formula & symmetry & measured & functional & result \\
\hline
Sr2Pd2SiP & P-6m2 & - & DFT-r2SCAN & density 5.42 g/cm³; energy above competing phases 59 meV/atom; cohesive energy 4.22 eV/atom; states at Fermi level 0.61 per eV per atom \\
NaAsSe2 & Cc & - & r2SCAN+rVV10 & density 4.12 g/cm³; energy above competing phases -34 meV/atom; cohesive energy 3.04 eV/atom \\
Na3BiO4 & P2/c & - & r2SCAN+rVV10 & density 5.56 g/cm³; cohesive energy 3.74 eV/atom \\
CaCd2As2 & P-3m1 & density = 5.74 g/cm³ (CaAl2Si2 type, X-ray density, X-ray diffraction) & DFT-r2SCAN & density 5.69 g/cm³ \\